Crystal	Case	Theory	Remark	Result
amorphous In-Ga-Zn-O (In:Ga:Zn = 1:4:1)	O atom (bonded to 2 Ga and 1 Zn at 1.86 to 1.92 Å), melt-quench model no. 6, without defects	HSE06 on r²SCAN geometries	such values missed their lab check; a learned potential made the glass	C_Q (e²qQ/h) of ¹⁷O 4.62 MHz
amorphous In-Ga-Zn-O (In:Ga:Zn = 1:3:2)	O atom (bonded to 2 In and 1 Ga; 3.83 Å from the defect) at an O vacancy (charge +2; the missing O was bonded to 1 In, 1 Ga and 2 Zn; nearest metals Ga at 2.0 Å, Zn at 2.1 Å, Zn at 2.5 Å, In at 2.7 Å and Ga at 3.5 Å)	r2SCAN	such values missed their lab check; a learned potential made the glass; includes a lasting rearrangement of the glass	C_Q (e²qQ/h) of ¹⁷O 4.47 MHz; quadrupolar asymmetry 0.34
amorphous In-Ga-Zn-O (In:Ga:Zn = 4:1:1)	O atom (neighbours Zn at 1.97 Å (which has 5 O), Ga at 1.97 Å (4 O), In at 2.19 Å (3 O), In at 2.22 Å (6 O); 3.6 Å from the defect) at an O vacancy (charge 0; the missing O was bonded to 3 In; nearest metals In at 1.5 Å, In at 2.3 Å, In at 2.8 Å, In at 3.8 Å and In at 3.9 Å)	r2SCAN	such values missed their lab check; a learned potential made the glass; includes a lasting rearrangement of the glass	C_Q (e²qQ/h) of ¹⁷O 2.10 MHz; quadrupolar asymmetry 0.79
amorphous ternary oxide containing indium and zinc in a mole ratio of 1 to 3	O atom (bonded to 2 In and 2 Zn; 3.15 Å from the defect) at an O vacancy (charge +2; the missing O was bonded to 1 In and 3 Zn; nearest metals Zn at 2.3 Å, Zn at 2.3 Å, Zn at 2.5 Å, In at 2.5 Å and Zn at 3.1 Å)	HSE06 on r²SCAN geometries	such values missed their lab check; a learned potential made the glass; includes a lasting rearrangement of the glass	C_Q (e²qQ/h) of ¹⁷O 1.73 MHz
amorphous Ga-Zn oxide (Ga:Zn = 1:2)	O atom (bonded to 1 Ga and 2 Zn; 2.54 Å from the defect) at an O vacancy (charge +2; the missing O was bonded to 1 Ga and 3 Zn; nearest metals Ga at 1.8 Å, Zn at 2.2 Å, Zn at 2.3 Å, Zn at 2.3 Å and Zn at 3.1 Å)	LAK on r²SCAN geometries	such values missed their lab check; a learned potential made the glass	C_Q (e²qQ/h) of ¹⁷O 4.30 MHz
amorphous In-Ga-Zn-O (In:Ga:Zn = 3:1:2)	O atom (bonded to 1 In and 2 Ga; 3.18 Å from the defect) at an O vacancy holding one H (charge +1; as H on metal; the missing O was bonded to 1 In and 2 Zn; nearest metals Zn at 1.9 Å, Zn at 2.0 Å, In at 2.1 Å, In at 3.3 Å and Ga at 3.4 Å)	HSE06 on r²SCAN geometries	such values missed their lab check; a learned potential made the glass	C_Q (e²qQ/h) of ¹⁷O 5.41 MHz
amorphous ternary oxide containing indium and gallium in a mole ratio of 1 to 2	O atom (of a hydroxyl; neighbours Ga at 1.96 Å (which has 5 O), In at 2.23 Å (6 O); H at 0.971 Å; 0.97 Å from the defect) at interstitial H (charge +1; as a hydroxyl; nearest metals Ga at 2.5 Å, Ga at 2.7 Å, Ga at 2.7 Å, In at 2.7 Å and Ga at 3.3 Å)	LAK on r²SCAN geometries	such values missed their lab check; a learned potential made the glass; the sign means little, as η is near 1	C_Q (e²qQ/h) of ¹⁷O -7.15 MHz; quadrupolar asymmetry 0.86
amorphous In-Ga-Zn-O (In:Ga:Zn = 10:1:1)	O atom (bonded to 3 In and 1 Zn; 3.50 Å from the defect) at interstitial H (charge -1; as a hydroxyl; nearest metals In at 2.6 Å, In at 2.6 Å, In at 2.8 Å, In at 2.9 Å and Zn at 2.9 Å)	r2SCAN	such values missed their lab check; a learned potential made the glass; metals trap two of the electrons, and in HSE06 such forms are almost never as stable as charge +1; includes a lasting rearrangement of the glass	C_Q (e²qQ/h) of ¹⁷O 4.03 MHz; quadrupolar asymmetry 0.55
amorphous ternary oxide containing indium and zinc in a mole ratio of 2 to 1	O atom (bonded to 3 In; 2.69 Å from the defect) at an O vacancy holding two H (charge +2; as one H on metal and a hydroxyl; the missing O was bonded to 4 In; nearest metals In at 1.9 Å, In at 2.4 Å, In at 2.5 Å, In at 2.9 Å and Zn at 3.5 Å)	LAK on r²SCAN geometries	such values missed their lab check; a learned potential made the glass	C_Q (e²qQ/h) of ¹⁷O 3.97 MHz
amorphous ternary oxide containing indium and gallium in a mole ratio of 2 to 1	O atom (bonded to 1 In and 2 Ga at 1.82 to 2.08 Å), melt-quench model no. 7, without defects	HSE06 on r²SCAN geometries	such values missed their lab check; a learned potential made the glass	C_Q (e²qQ/h) of ¹⁷O 6.24 MHz
amorphous In-Ga-Zn-O (In:Ga:Zn = 5:1:6)	O atom (bonded to 1 In, 1 Ga and 1 Zn at 1.82 to 2.16 Å), melt-quench model no. 6, without defects	HSE06 on r²SCAN geometries	such values missed their lab check; a learned potential made the glass	C_Q (e²qQ/h) of ¹⁷O 3.21 MHz
amorphous ternary oxide containing indium and zinc in a mole ratio of 1 to 5	O atom (bonded to 2 In and 2 Zn at 1.97 to 2.31 Å), melt-quench model no. 3, without defects	r2SCAN	such values missed their lab check; a learned potential made the glass	C_Q (e²qQ/h) of ¹⁷O 3.04 MHz; quadrupolar asymmetry 0.55
amorphous In-Ga-Zn-O (In:Ga:Zn = 1:2:1)	O atom (bonded to 1 In, 2 Ga and 1 Zn; 2.87 Å from the defect) at interstitial H (charge -1; as a hydroxyl; nearest metals Zn at 2.3 Å, Ga at 2.6 Å, In at 2.7 Å, In at 2.7 Å and In at 2.8 Å)	LAK on r²SCAN geometries	such values missed their lab check; a learned potential made the glass; metals trap two of the electrons, and in HSE06 such forms are almost never as stable as charge +1; includes a lasting rearrangement of the glass	C_Q (e²qQ/h) of ¹⁷O 2.78 MHz
amorphous Ga-Zn oxide (Ga:Zn = 1:1)	O atom (bonded to 1 Ga and 2 Zn; 3.86 Å from the defect) at an O vacancy holding two H (charge +2; as one H on metal and a hydroxyl; the missing O was bonded to 2 Ga and 1 Zn; nearest metals Zn at 1.7 Å, Ga at 1.8 Å, Ga at 3.0 Å, Ga at 3.1 Å and Ga at 3.6 Å)	LAK on r²SCAN geometries	such values missed their lab check; a learned potential made the glass; includes a lasting rearrangement of the glass	C_Q (e²qQ/h) of ¹⁷O 4.95 MHz
amorphous In-Ga-Zn-O (In:Ga:Zn = 2:1:2)	O atom (bonded to 2 In and 2 Zn; to 2 In and 1 Zn without the defect; 3.06 Å from the defect) at an O vacancy holding one H (charge +1; as H on metal; the missing O was bonded to 1 In, 1 Ga and 1 Zn; nearest metals Ga at 1.7 Å, In at 2.3 Å, Zn at 2.4 Å, In at 3.3 Å and Zn at 3.3 Å)	HSE06 on r²SCAN geometries	such values missed their lab check; a learned potential made the glass	C_Q (e²qQ/h) of ¹⁷O -2.27 MHz
amorphous In-Ga-Zn oxide (In:Ga:Zn = 2:1:1)	O atom (bonded to 2 In and 1 Ga; to 2 In, 1 Ga and 1 Zn without the defect; 2.45 Å from the defect) at an O vacancy (charge +2; the missing O was bonded to 1 In, 2 Ga and 1 Zn; nearest metals Ga at 2.1 Å, Ga at 2.3 Å, In at 2.7 Å, Ga at 3.0 Å and Zn at 3.0 Å)	HSE06 on r²SCAN geometries	such values missed their lab check; a learned potential made the glass; includes a lasting rearrangement of the glass	C_Q (e²qQ/h) of ¹⁷O 5.49 MHz